First-principles data

According to r2SCAN meta-GGA, an O vacancy near the interface of SiO2 on Si0.75Ge0.25(110) strained to Si (0.3 Å deep in a-SiO2, measured from interface 1) (remark: one site in one model; one charge is only metastable; includes a wider rearrangement of the stack; the same calculation in HSE06 missed its lab check) has an ε(0/-1) − E_VBM, Si0.75Ge0.25 of 2.21 eV, an ε(0/-2) − E_VBM, Si0.75Ge0.25 of 1.46 eV and an ε(-1/-2) − E_VBM, Si0.75Ge0.25 of 0.71 eV.